At the PBE level, a sheet of Zr2WHfSe8 shows a work function of 5.04 eV.

According to PBEsol, an atomically thin sheet of TaMoSe4 (biaxially strained in plane by -1.2%) has a work function of 5.43 eV.

At the WC level, an atomically thin sheet of ZnAl2Se4 (zinc aluminum selenide) (in the ZnAl2S4 lattice) (remark: doubtful) shows a work function of 2.93 eV.

According to HSEsol, a sheet of HfSnSe2Te2 (remark: doubtful: this k-mesh is coarse for a metal) has a work function of 5.48 eV.